[r2SCAN+rVV10 with HSE06 band edges] R-3m B6P(01-12) on Pmc21 AlInN2(100) [wurtzite (11-20)]: valence band offset (film relative to the substrate) = 0.974 eV, conduction band offset (film relative to the substrate) = 1.66 eV
[r2SCAN+rVV10 with HSE06 band edges] cubic TiN(100)/tetragonal XeF2(101) contact (remark: this method failed a lab check: a barrier's change between two metals on one substrate): Schottky barrier height for electrons = 0.533 eV, Schottky barrier height for holes = 3.35 eV
[r2SCAN with HSE06 band edges] Yb on CdTe(001) (remark: this method failed a lab check: a barrier's change between two contacts on one III–V crystal; this method failed a lab check: a barrier's change between two nitrides or other such compounds on Si or Ge): Schottky barrier height for electrons = -0.415 eV, Schottky barrier height for holes = 1.66 eV
[r2SCAN+rVV10] L12 Ni3Si(110) on top of rock-salt HgPo(110): d_min (film–substrate) = 2.55 Å
[r2SCAN+rVV10 with HSE06 band edges] cubic Si(111) with a rhombohedral KErTe2(10-14) overlayer, coincidence cell 4 (remark: 4f levels left out): valence band offset (film relative to the substrate) = -0.789 eV, conduction band offset (film relative to the substrate) = -0.258 eV
[r2SCAN+rVV10] WC-type MoP(10-11) on top of tetragonal PbTiO3(100): d_min (film–substrate) = 2.12 Å, interface dipole barrier = 0.783 eV
[r2SCAN] CoFeB2 in P2_1/m: incompressibility = 271 GPa
[r2SCAN+rVV10] monoclinic LuNbO4(110) on top of trigonal BaMg2Bi2(10-11): W_sep = 1.03 J/m², d_min (film–substrate) = 2.03 Å, interface dipole barrier = -1.60 eV
[r2SCAN+rVV10] cubic ZnS(110) on top of β-TeO3(01-12): W_sep = 1.18 J/m², d_min (film–substrate) = 1.90 Å, interface dipole barrier = -2.34 eV
[r2SCAN+rVV10] fcc Ag(111) on top of orthorhombic BaNb2O6(010) (remark: this method failed a lab check: work of separation): W_sep = 0.615 J/m²
[r2SCAN+rVV10] 1L-PbI2 supported on Cu(111): unrelaxed work of separation W_sep = 0.417 J/m², interlayer distance = 2.84 Å, work function Φ of the contact = 4.94 eV, vacuum level change (sheet-covered minus bare surface) = -0.956 eV
[r2SCAN+rVV10] Li(110) on LaOCl(001) (matlockite structure) (remark: this method failed a lab check: a work of adhesion's change between two substrates): W_sep = 0.320 J/m², work of adhesion (lesser of the work of separation and twice the metal surface energy) = 0.322 J/m², Young's contact angle = 114 degrees
[r2SCAN+rVV10] P63/mmc Hf2S(0001) on Fm-3m Ag(111): W_sep = 3.00 J/m², d_min (film–substrate) = 2.75 Å, contact potential = 0.0654 eV
[r2SCAN+rVV10] PtSe2 on MoTe2: interlayer binding energy per unit area = 16.1 meV/Å^2, interlayer distance = 3.65 Å, interfacial dipole step ΔV = 0.167 eV
[r2SCAN+rVV10 with HSE06 band edges] bcc Na(110)/orthorhombic AlInN2(010) [wurtzite (10-10)] contact (remark: this method failed a lab check: a barrier's change between two metals on one substrate): Schottky barrier height for electrons = 0.904 eV, Schottky barrier height for holes = 1.61 eV
[HSE06 with spin–orbit coupling] GaSb/In0.75Ga0.25As0.8125Sb0.1875 heterojunction, (001) orientation, at the in-plane lattice constant of GaSb: conduction band offset (second layer relative to the first layer) = -0.807 eV, valence band offset (first layer relative to the second layer) = 0.346 eV, calculated band gap E_g of the first layer = 0.589 eV, calculated band gap E_g of the second layer = 0.128 eV
[r2SCAN+rVV10] 2L-ZrCl2: work of separation W_sep = 0.252 J/m², interlayer sliding stiffness = 13.2 GPa/nm, vertical distance between the layers' facing surface atoms = 3.05 Å
[r2SCAN+rVV10 with HSE06 band edges] cubic InP(110) with an orthorhombic KAs(010) overlayer: valence band offset (film relative to the substrate) = 0.967 eV, conduction band offset (film relative to the substrate) = 0.931 eV
[r2SCAN+rVV10 with HSE06 band edges] cubic BeS(110) with a Th3P4-type Th3Sb4(110) overlayer: valence band offset (film relative to the substrate) = 2.60 eV, conduction band offset (film relative to the substrate) = -1.35 eV
[r2SCAN+rVV10] B2 ErMg(100) on top of orthorhombic BaSiN2(010) (remark: this method failed a lab check: work of separation): W_sep = 0.631 J/m²
[r2SCAN] NbNiSr2O6 in I4/m (remark: the magnetic order is undecided): total magnetic moment per atom = 0.0 μB per atom
[HSE06 with r2SCAN's spin-orbit shift] MoTe2/PtS2 van der Waals heterostructure: calculated band gap E_g of the bottom layer = 2.62 eV, calculated band gap E_g of the top layer = 1.37 eV
[HSE06 with r2SCAN's spin-orbit shift] WTeS/WS2 van der Waals heterostructure: calculated band gap E_g of the bottom layer = 2.04 eV, calculated band gap E_g of the top layer = 1.65 eV
[r2SCAN+rVV10 with HSE06 band edges] tetragonal BaTiO3(110) with a monoclinic Ga2Se3(010) overlayer: valence band offset (film relative to the substrate) = 2.59 eV, conduction band offset (film relative to the substrate) = 1.36 eV
[r2SCAN+rVV10] CsCl-type PrCd(111) on top of hexagonal Re(0001): W_sep = 2.80 J/m², d_min (film–substrate) = 2.81 Å, contact potential = -1.44 eV
[r2SCAN+rVV10 with HSE06 band edges] cubic Y3Al5O12(110) with a cubic BAs(110) overlayer: valence band offset (film relative to the substrate) = 3.28 eV, conduction band offset (film relative to the substrate) = -1.21 eV
[r2SCAN+rVV10 with HSE06 band edges] rhombohedral KDyS2(0001) with a trigonal MgI2(0001) overlayer (remark: 4f levels left out): valence band offset (film relative to the substrate) = -3.82 eV, conduction band offset (film relative to the substrate) = -2.84 eV
[HSE06] GaSiO3 in P-31m: n-type Fermi surface complexity factor N_v*K* from HSE06 = 1, m_e* (HSE06, lightest direction) = 0.33 m_0, HSE06 conduction-band effective mass in the heavy-mass direction = 0.48 m_0, smallest HSE06 direct gap between the first and second conduction bands near the band edge = 1.92 eV, assured HSE06 conduction-band complexity factor = 1, assured DOS mass m_d* for electrons from HSE06 = 0.41 m_0
[r2SCAN+rVV10] 1L-arsenene supported on NiTe2: unrelaxed work of separation W_sep = 0.284 J/m², interlayer distance = 3.36 Å, work function Φ of the contact = 4.65 eV, vacuum level change (sheet-covered minus bare surface) = -0.175 eV
[r2SCAN+rVV10] trigonal Sb2Te(0001) on top of monoclinic SrSiO3(10-1) (remark: this method failed a lab check: work of separation): W_sep = 0.339 J/m²
[r2SCAN+rVV10] Fm-3m Th(111) on P63/mmc Mg(0001): W_sep = 1.59 J/m², d_min (film–substrate) = 3.23 Å, contact potential = -0.290 eV
[r2SCAN+rVV10] monoclinic Te2O5(10-1) on top of hexagonal BaAgSb(0001), coincidence cell 2: W_sep = 1.68 J/m², d_min (film–substrate) = 2.52 Å, interface dipole barrier = 4.00 eV